DFT results

With rev-vdW-DF2, we obtain for Al(dmap)Cl adsorbed on Al-terminated Ni2Al3(10-11) (dmap: 1-dimethylamino-2-propoxide) (remark: this method missed its lab check) an energy of formation with respect to Al(s), CH4(g), H2O(g), NH3(g), HCl(g) and H2(g) of 0.09 eV.

Calculations on CCHCHCHCCC adsorbed on Al/Ru-terminated RuAl(110) with r2SCAN+rVV10//rev-vdW-DF2 (remark: the same calculation in rev-vdW-DF2 missed its lab check; the slab's lower magnetic state isn't used) yield a formation energy referenced to gas-phase CH4 and H2 of 9.01 eV.

Calculations on CHOH on Ru(10-15) with 8.9 preadsorbed CO per nm² (1.35 nm² cell) with RPBE//rev-vdW-DF2 (remark: the same calculation in rev-vdW-DF2 missed its lab check on clean surfaces; the search may have missed a lower arrangement of the layer) yield a formation energy E_f with respect to gaseous CH4, H2O and H2 of 2.66 eV and an E_ads − E_ads(clean surface), positive if weaker of 1.16 eV.

With RPBE//rev-vdW-DF2, we obtain for N adatom on the Rh(211) surface with an initial NH areal density of 9.4 nm⁻² (1.07 nm² cell) (remark: the same calculation in rev-vdW-DF2 missed its lab check on clean surfaces; the layer rearranges into a higher form than its reference, and a lower one may exist) a formation energy referenced to gas-phase NH3 and H2 of 2.18 eV and an E_ads − E_ads(clean surface), positive if weaker of 1.60 eV.

With rev-vdW-DF2, we obtain for SiH3 adsorbed on (110)-oriented molybdenum after prior adsorption of 2.3 C₅H₅ groups per nm² (1.75 nm² cell) (remark: this method missed its lab check on clean surfaces) a formation energy referenced to gas-phase SiH4 and H2 of -2.25 eV.

Calculations on interstitial H near the interface of SiO2 on Si(001) (0.4 Å into the amorphous SiO2 from interface 1, bonded to 1 O at charge +1, bonded to 1 Si at charge -1, Fermi level at the VBM of Si, against H2 molecules) with r2SCAN (remark: one site in one model; not checked against measurements) yield an E_form(q = +1) of 0.90 eV and an E_form(q = -1) of 1.92 eV.

Calculations on V_N near the Al2SiO5/GaN(0001) interface (4.1 Å into the GaN from interface 1, the Ga face, (0001), of GaN against Al2SiO5, at a site bonded to 4 Ga, Fermi level at the VBM of GaN, against N2 molecules) with r2SCAN (remark: one site in one model; not checked against measurements) yield an E_form(q = +3) of 2.14 eV, an E_form(q = +2) of 2.01 eV, an E_form(q = +1) of 1.87 eV, an E_form(q = 0) of 4.15 eV and an E_form(q = -1) of 6.63 eV.

Calculations on a Ga vacancy near the SiO2 interface on both polar faces of Al0.25Ga0.75N (3.9 Å into the Al0.25Ga0.75N from interface 2, the N face, (000-1), of Al0.25Ga0.75N against SiO2, at a site bonded to 4 N, Fermi level at the VBM of Al0.25Ga0.75N, against α-Ga) with r2SCAN (remark: one site in one model; not converged with the cell's size; an unsure charge correction; not checked against measurements) yield an E_form(q = -2) of 9.74 eV and an E_form(q = -3) of 11.42 eV.

Calculations on interstitial H near the interface of SiO2 on Si0.75Ge0.25(001) strained to Si (1.0 Å into the amorphous SiO2 from interface 2, bonded to 1 O at charge +1, bonded to 1 Si at charge -1, Fermi level at the VBM of Si0.75Ge0.25, against H2 molecules) with HSE06 (remark: one site in one model; its rebonding leaves an atom further out short of a bond; not checked against measurements) yield an E_form(q = 0) of 1.37 eV.

With RPBE//rev-vdW-DF2, we obtain for SiH3SiH2 adsorbed on Ir(111) precovered with hexafluoroacetylacetonate at 1.9 per nm² (1.61 nm² cell, hfac: hexafluoroacetylacetonate) (remark: the same calculation in rev-vdW-DF2 missed its lab check on clean surfaces; an adsorbed state may be short-lived; only a state on top of the layer, and a chemisorbed one may have been missed) a formation energy referenced to gas-phase SiH4 and H2 of 1.70 eV.

Calculations on O interstitial near the amorphous Al2O3/amorphous In3GaZn2O8 interface (2.2 Å into the amorphous Al2O3 from interface 1, bonded to 1 Al + 1 In + 1 O at charge +2, bonded to 2 Al + 1 In at charge -2, Fermi level at the VBM of amorphous In3GaZn2O8, against O2 molecules) with HSE06 (remark: one site in one model; the defect moves or rebonds away from this site; its depth differs with its charge; not checked against measurements) yield an E_form(q = -2) of 5.30 eV.

With RPBE//rev-vdW-DF2, we obtain for SiH2F on Si-terminated HfSi(210) (b < c < a setting) (remark: the same calculation in rev-vdW-DF2 missed its lab check) a formation energy E_f with respect to gaseous HF, SiH4 and H2 of -1.42 eV.

Calculations on an O vacancy defect near the polar-face SiO2/4H-SiC interface, model no. 3 (4.4 Å into the amorphous SiO2 from interface 2, the C face, (000-1), of 4H-SiC against SiO2, at a site bonded to 2 Si, Fermi level at the VBM of 4H-SiC, against O2 molecules) with r2SCAN (remark: one site in one model; not checked against measurements) yield an E_form(q = +2) of 7.13 eV, an E_form(q = +1) of 7.19 eV and an E_form(q = 0) of 5.39 eV.

Calculations on atomic C surface species on the Al-terminated (100) face of NiAl with RPBE//rev-vdW-DF2 (remark: the same calculation in rev-vdW-DF2 missed its lab check) yield a formation energy referenced to gas-phase CH4 and H2 of 1.34 eV.

Calculations on substitutional hydrogen on an oxygen site, H_O, in amorphous indium gallium tin oxide (In:Ga:Sn = 4:1:1) (mean over sites, Fermi level at the conduction band minimum, against ½O2 and ½H2) with HISS (remark: a learned potential made the glass; not checked against measurements; some of its traps are shallow in r2SCAN, and may ionise in a larger cell; at some sites another trap is over 1 eV lower) yield an E_form, charge state -1 of 4.55 eV.

Calculations on interstitial H in the GeO2/Ge(111) interface region (5.8 Å into the amorphous GeO2 from interface 1, bonded to 1 O at charge +1, bonded to 1 O at charge -1, Fermi level at the VBM of Ge, against H2 molecules) with HSE06 (remark: one site in one model; includes a wider rearrangement of the stack; its depth differs with its charge; not checked against measurements) yield an E_form(q = +1) of -0.10 eV.

With DD-PBE0, we obtain for interstitial F in amorphous In-Ga oxide (In:Ga = 1:2) (at a site where it rests at charge -1 as a fluoride ion, with F bonded to Ga at 1.98 Å, In at 2.17 Å, In at 2.29 Å, Fermi level at the conduction band minimum, against ½F2) (remark: a learned potential made the glass; not checked against measurements; one site in one model; includes a lasting rearrangement of the glass) an E_form, charge state -1 of -3.48 eV.

With r2SCAN, we obtain for an As vacancy near the interface of Al2O3 on In0.5Ga0.5As(110) (0.6 Å into the In0.5Ga0.5As from interface 1, the upper (110) face of In0.5Ga0.5As against Al2O3, at a site bonded to 1 Al + 2 Ga + 1 In, Fermi level at the VBM of In0.5Ga0.5As, against grey As) (remark: one site in one model; includes a wider rearrangement of the stack; not converged with the cell's size; not checked against measurements) an E_form(q = -1) of 1.15 eV.